First-principles data

[r2SCAN + Boltzmann transport with a constant relaxation time] Ti6Ge5 (space group Ibam), crystal structure from r2SCAN, cell edges c, a, b in order of increasing length (remark: this method missed its lab check on Hall coefficients for a constant mean free path; the mean Hall coefficient's sign depends on the scattering that is assumed; so anisotropic that a polycrystal's value can lie far from the mean): weak-field ordinary Hall coefficient at 295 K with the magnetic field along the a axis = 7.67 ×10⁻¹⁰ m³/C, ordinary Hall coefficient for B ∥ b and ωcτ ≪ 1 at 295 K (RH < 0 for electrons) = 0.057 ×10⁻¹⁰ m³/C, low-field ordinary RH (295 K, H ∥ c) = 0.889 ×10⁻¹⁰ m³/C, orientation-averaged normal Hall coefficient at 295 K (low field, negative for n-type conduction) = 2.87 ×10⁻¹⁰ m³/C
[ωB97M-V/SMD//B3LYP-D4 with 12 explicit outer waters] aqueous HNCS, singlet, protonated at N; ligand, in any protonation state: thiocyanate (remark: a structure keeps a stray imaginary mode): ⟨Σq_IAO⟩ of the outer waters = 0.15 e
[CCSD(T)//ωB97X-D3(BJ)] gaseous GaMe2(OH2), name: aquadimethylgallium (remark: not checked against measurements): IP_vert = 6.35 eV, IE_ad = 5.07 eV, vertical EA = 0.41 eV, adiabatic EA (anion relaxes to weakly associated fragments) = 1.19 eV, anion vertical detachment energy (anion consists of loosely bound fragments) = 1.77 eV
[PBE0-D3(BJ)//ωB97X-D3(BJ)] the gas-phase dissociative ionization e⁻ + SnCl3(OSiH3) → SnCl2(OSiH3)⁺ + Cl + 2 e⁻ (remark: not checked against measurements): Eth (thermochemical, 0 K) = 11.96 eV
[scalar-relativistic r2SCAN] isolated neutral Br–In atom pair, lowest state found, E_int/Vnn, with Vnn the nuclear repulsion energy (remark: not checked against measurements): φ(r = 0.3 Å) = 0.125, φ(r = 0.35 Å) = 0.0986, φ(r = 0.4 Å) = 0.0798, φ(r = 0.45 Å) = 0.0632, φ(r = 0.5 Å) = 0.0506, φ(r = 0.6 Å) = 0.0342
[CCSD(T)//ωB97X-D3(BJ)] gaseous HfF2Cl2, name: dichlorodifluorohafnium (remark: not checked against measurements): IP_vert = 12.37 eV, IE_ad = 11.68 eV, AEA = 0.83 eV, anion VDE = 2.29 eV
[r2SCAN+rVV10] adsorbate-free Si(001)-(2×1) strained biaxially by −3.0% in the surface plane, reaction Sn (adatom) + Si (top layer) → Sn (top layer) + Si (adatom) (an adatom's exchange into the top layer), cell cross-section 2.22 nm² parallel to the surface (remark: not checked against measurements): activation energy = 1.57 eV, activation energy for the back reaction = 0.98 eV
[HSE06 on r2SCAN geometries] amorphous InGaZnO_x (In/Ga/Zn molar ratio 3/2/1), H atom (neighbours Ga at 1.57 Å (which has 3 O), Zn at 1.93 Å (4 O); nearest O at 2.43 and 2.63 Å) at an O vacancy holding one H (charge 0; as H on metal; the missing O was bonded to 1 Ga and 3 Zn; nearest metals Zn at 1.7 Å, Ga at 1.8 Å, Zn at 2.0 Å, In at 3.2 Å and Ga at 3.5 Å) (remark: a learned potential made the glass; this form is never the stable one in HSE06): l = 0 component of the spin population in the atom's PAW augmentation sphere = 0.001 electrons
[DFT (PBEsol)] anatase TiO2 with 2 La for Ti and 1 O vacancy in 8 formula units, lowest arrangement found, stress-free (remark: the same calculation in r2SCAN+rVV10 missed its lab check; the rutile cell is probably only metastable; the rutile cell is partly reconstructed; the anatase cell is probably only metastable; the anatase cell is partly reconstructed; these methods wrongly put other TiO2 phases below rutile): energy relative to rutile = -123.3 meV per formula unit
[ωB97M-V//ωB97X-D3(BJ)] gaseous GaCl2(CO), name: carbonyldichlorogallium (remark: not checked against measurements): IE_ad = 7.49 eV
[HSE06 ΔSCF on r2SCAN geometries] amorphous InGaZnO4 of low density (5.24 g/cm³), In atom (neighbours O at 2.10, 2.12, 2.13, 2.13 and 2.20 Å; nearest metal Ga at 2.91 Å; 2.89 Å from the defect) at interstitial H (charge +1; as a hydroxyl; nearest metals In at 2.6 Å, In at 2.6 Å, In at 2.9 Å, Ga at 3.1 Å and In at 3.1 Å) (remark: not checked against measurements; a learned potential made the glass; without the cell's charged background, about 0.2 eV higher per unit of positive charge): In 3d XPS binding energy shift vs. the mean over In atoms in the defect-free film = 0.35 eV
[DFT (r2SCAN)] amorphous InGaZnO_x (In/Ga/Zn molar ratio 1/3/2), Ga atom (neighbours O at 1.82, 1.83 and 1.90 Å; H at 1.63 Å; nearest metal In at 3.04 Å; 1.63 Å from the defect) at an O vacancy holding one H (charge 0; as H on metal; the missing O was bonded to 2 In and 1 Ga; nearest metals In at 1.7 Å, In at 2.0 Å, Ga at 2.2 Å, Zn at 3.4 Å and Zn at 3.5 Å) (remark: not checked against measurements; a learned potential made the glass; this method's Ga and In couplings were 30 to 70% too small in two measured radicals; the isotropic part lacks core polarization; this form is never the stable one in HSE06): isotropic component of the ⁶⁹Ga hyperfine coupling tensor = 161 MHz, ⁶⁹Ga principal hyperfine coupling (smallest in magnitude) = 145 MHz, ⁶⁹Ga hyperfine principal value (intermediate in magnitude) = 147 MHz, principal value of A(⁶⁹Ga) with the largest magnitude = 190 MHz
[ωB97M-V//ωB97X-D3(BJ)] dissociative (e,2e) ionization of gas-phase ZrCl3(NH2) to NH2⁺ and neutral ZrCl3 (remark: not checked against measurements): Eth (thermochemical, 0 K) = 15.34 eV
[scalar-relativistic r2SCAN] isolated system of two neutral iron atoms, lowest state found, E_int/Vnn, with Vnn the nuclear repulsion energy (remark: not checked against measurements): φ(r = 0.6 Å) = 0.0345, φ(r = 0.7 Å) = 0.0217, φ(r = 0.8 Å) = 0.0141, φ(r = 0.9 Å) = 0.00910, φ(r = 1 Å) = 0.00573, φ(r = 1.1 Å) = 0.00349
[r2SCAN+rVV10//rev-vdW-DF2] Ir(C2H4)2(acac) adsorbed on Ir(211), acac: acetylacetonate (remark: the same calculation in rev-vdW-DF2 missed its lab check): surface binding energy of the adsorbate, Eb (negative if bound) = -3.92 eV, formation energy relative to Ir(s), CH4(g), H2O(g) and H2(g) = 7.71 eV
[ωB97M-V//ωB97X-D3(BJ)] gas-phase silylation Rh(EtCp)(chd) + SiH4 → Rh(SiH3)(chd) + EtCpH, EtCpH: 1-ethylcyclopentadiene, chd: 1,3-cyclohexadiene (remark: not checked against measurements; part of the path wasn't followed, so the barrier may be higher): relative enthalpy ΔH of the singlet TS in step 1 of 2 at 298 K (separated reactants as zero) = 130.2 kJ/mol
[ωB97M-V/SMD//B3LYP-D4 with 12 explicit outer waters] aqueous half-reaction [CoF(H2O)5]²⁺ + e⁻ ⇌ [CoF(H2O)5]⁺ (remark: the method's mean absolute error on like measurements is 0.19 V): E⁰ vs. standard hydrogen electrode = 1.79 V
[DFT (PBEsol)] zincblende indium phosphide, Ti_In, q = +1: on-site IFC of Ti (isotropic) = 12.1 eV/Å²
[PBEsol on r2SCAN geometries] interstitial Co atom in OSG (SiCOH) with two methyl groups per three Si atoms, q = -1, EF = Eg/2 above the VBM, average of the lowest-energy sites of all cells (remark: not checked against measurements; the glass is a bond-switching model): heat of solution relative to bulk Co = 5.94 eV, solution energy relative to a free Co atom = 0.12 eV
[hybrid DFT (HSE06)] a Si dangling bond (backed by three Si) with B in place of the Si near the interface of HfO2 on Si(001), 0.6 Å into the Si from interface 1, the upper (001) face of Si against HfO2 (remark: one site in one model): total spin magnetization in charge state -1 = 1 μ_B, d_min of the B atom (bond to Si, q = -1) = 2.014 angstrom, IAO charge of the B atom, charge state -1 = -0.72 e, maximum Hirshfeld spin moment on a single atom (B), charge state -1 = 0.39 μ_B
[DFT (LDA)] wurtzite GaN containing 16.7 at.% indium relative to total cations, (0001) film, 0% biaxial strain, one Ga40In8N48 SQS (remark: not checked against measurements): lattice constant a = 3.211 angstrom, c-axis lattice constant = 5.226 angstrom
[DFT (r2SCAN)] In-Zn-O in the amorphous phase (In:Zn at. ratio 1:3), Zn atom (bonded to 4 O; 3.33 Å from the defect) at interstitial H (charge -1; as a hydroxyl; nearest metals Zn at 2.6 Å, In at 2.7 Å, In at 2.8 Å, Zn at 2.9 Å and Zn at 2.9 Å) (remark: not checked against measurements; a learned potential made the glass; it may ionize in a larger cell; metals trap two of the electrons, and in HSE06 such forms are almost never as stable as charge +1; without the cell's charged background, about 0.2 eV higher per unit of positive charge; with the core hole its sign may differ): initial-state Zn 1s core-level shift (CLS) from the mean Zn binding energy in the defect-free film = -0.24 eV, initial-state contribution to the Zn 1s binding energy shift, referenced to the same atom with no defect present = -0.29 eV
[hybrid DFT (HSE06)] Pd3Pb2As (space group Cmc21), r2SCAN-optimized geometry, lattice parameters a > b > c: Sharvin conductance per unit area through the (001) plane = 0.312 ×10¹⁵ S/m², Sharvin conductance per unit area through the (100) plane = 0.264 ×10¹⁵ S/m², Sharvin conductance per unit area through the (010) plane = 0.308 ×10¹⁵ S/m², Sharvin conductance per unit area through the (110) plane = 0.314 ×10¹⁵ S/m², Sharvin conductance per unit area through the (101) plane = 0.302 ×10¹⁵ S/m², Sharvin conductance per unit area through the (011) plane = 0.318 ×10¹⁵ S/m²
[hybrid DFT (HSE06)] monoclinic (P21/c) ZrO2 with Sc on 3.12% of the cation sites and Ta on 3.12% of the cation sites, stress-free, one quasi-random Zr30ScTaO64 cell (remark: not checked against measurements): pseudocubic short-axis length = 5.143 angstrom, intermediate axis length of the pseudocubic unit cell = 5.189 angstrom, largest of the three pseudocubic cell lengths = 5.318 angstrom
[r2SCAN + a Boltzmann size-effect model] Heusler Rh2CuSn, J ∥ [10-1] on (111), single crystal, Fuchs-Sondheimer-type diffuse surfaces with p = 0 (remark: not checked against measurements; its bulk resistivity comes from a calculation that missed its lab check): 295 K resistivity of a 5 nm-thick film = 17.9 uOhm cm, 295 K resistivity of a 10 nm-thick film = 11.6 uOhm cm, 295 K resistivity of a 20 nm-thick film = 8.10 uOhm cm
[PBE0-D3(BJ)/SMD//B3LYP-D4] reaction of H3PO4 with Y(OH)2(H2O)–OY(OH)2(H2O) (model compound for Y2O3) that cleaves the Y–O linkage in aqueous solution, microsolvated by 3 extra waters, 1 mol/L etchant, metal binds the entering ligand first (remark: this method missed its lab check; the change with temperature is unreliable; the metal has fewer neighbors than in many solids, so may react far more easily than its film; the metal may hold too few waters; ωB97M-V's barriers on metals are below measured ones; forms with a further bridge, which can be much lower, were left out): log10 of the Eyring rate constant per bond (s⁻¹) at 80 °C and 1 M etchant = 6.4, log10 of the Eyring rate constant per bond (s⁻¹) at 160 °C and 1 M etchant = 7.5
[DD-PBE0] a-In-Ga-Zn-O (In:Ga:Zn = 3:1:2) containing an O_i defect, site hosting a peroxide (O₂²⁻) unit at defect charge 0, one O lying 2.15 and 2.17 Å from two In atoms, the other 2.00 Å from Zn and 2.26 Å from In (remark: a learned potential made the glass; not checked against measurements, and a related check on crystals missed; a single hole may be bound too weakly; one site in one model): acceptor level (0/1-) below Ec = 0.95 eV, double acceptor level (1-/2-) below Ec = 1.49 eV, acceptor ionization energy (0/1-) = 2.06 eV, double acceptor level (1-/2-) above Ev = 1.52 eV
[BEEF-vdW on rescaled rev-vdW-DF2 geometries] atomic S on the Co/Si-terminated CoSi(100) surface, 1.3 S atoms/nm², most stable site (remark: the same calculation in rev-vdW-DF2 missed its lab check on pure metals; the clean slab may be magnetic): S adsorption energy E_ads referenced to gas-phase H2S minus H2 (negative values are exothermic) = -1.28 eV
[rev-vdW-DF2] the reaction MoF5* + B* → MoF4* + BF* on Mo(110) precovered with 23.2 B per nm², 1.12 nm² cell (remark: this method puts whole depositions too far uphill; a ligand has nearly left the adsorbed molecule; an adsorbed state may be short-lived): reaction energy with each species adsorbed separately = -1.24 eV
[r2SCAN+rVV10] α-cristobalite SiO2(101) slab terminated by 4.9 single Si–OH groups per nm² of surface, etch step (*O)3Si(OCH3) + HCl(g) → (*O)3SiCl + CH3OH(g) (HCl replacing OCH3), computational cell spanning 1.63 nm² in the surface plane: zero-point contribution to the activation barrier measured from the adsorbed reactant = 0.10 eV, ZPE correction to the transition-state energy relative to the separated reactants = 0.15 eV, ZPE correction to the reactant adsorption energy = 0.06 eV, zero-point contribution to ΔE_rxn from separated reactants to separated products = 0.08 eV
[DFT (PBEsol)] Pca2₁ Hf0.25Zr0.75O2 with 3.12% Ca on cation sites, compensated by vacancies on 1.56% of O sites, zero stress, one Zr24Hf7CaO63 special quasirandom structure (SQS) (remark: not checked against measurements): lattice constant a = 5.253 angstrom, lattice constant b = 5.047 angstrom, c-axis lattice constant = 5.084 angstrom
[rev-vdW-DF2] SiCl2CH3* → CH3* + SiCl2* on Cu(111): C-Si separation at the saddle point for the dissociating bond = 2.66 angstrom, ν‡ (magnitude of the imaginary frequency, fixed slab) = 148 cm^-1, net QTAIM charge on the adsorbate in the transition state = -0.13 e, zero-point energy correction to the forward activation energy = -0.05 eV